{"compound": "RuRhAl2", "space_group": "P4/mmm", "method": "PBEsol", "density of electronic states g(E) within roughly 0.2 eV on either side of the Fermi level [states/eV per atom]": 0.409, "avg. Fermi velocity v_F [10⁵ m/s]": 5.482}
{"compound": "L12 Au3Ni(111)", "system": "slab thickness = 6.9 Å", "method": "PBEsol", "remark": "doubtful", "density of electronic states g(E) within roughly 0.2 eV on either side of the Fermi level [states/eV per atom]": 0.721}
{"compound": "orthorhombic PtSi(001)", "system": "slab thickness = 8.9 Å", "method": "RPBE", "density of electronic states g(E) within roughly 0.2 eV on either side of the Fermi level [states/eV per atom]": 0.428}
{"compound": "ZrPtS2Te2", "space_group": "Pm", "system": "sheet, 2 layers", "method": "LDA", "density of electronic states g(E) within roughly 0.2 eV on either side of the Fermi level [states/eV per atom]": 0.281}
{"compound": "C2SiTa(11-20)", "space_group": "P3m1, no. 156", "system": "slab thickness = 4.8 Å", "method": "PBE", "density of electronic states g(E) within roughly 0.2 eV on either side of the Fermi level [states/eV per atom]": 0.310}
{"compound": "Ge3SiSn2", "space_group": "Imm2, no. 44", "method": "r2SCAN", "remark": "doubtful", "density of electronic states g(E) within roughly 0.2 eV on either side of the Fermi level [states/eV per atom]": 0.022}
{"compound": "CsCl-type SmCd", "space_group": "Pm-3m", "method": "r2SCAN", "density of electronic states g(E) within roughly 0.2 eV on either side of the Fermi level [states/eV per atom]": 3.569, "avg. Fermi velocity v_F [10⁵ m/s]": 1.000, "spin polarization near the Fermi level [%]": 84.69, "largest local magnetic moment (spin contribution) [μB]": 5.401}
{"compound": "orthorhombic BCr", "method": "PBEsol", "density of electronic states g(E) within roughly 0.2 eV on either side of the Fermi level [states/eV per atom]": 0.665, "avg. Fermi velocity v_F [10⁵ m/s]": 3.416}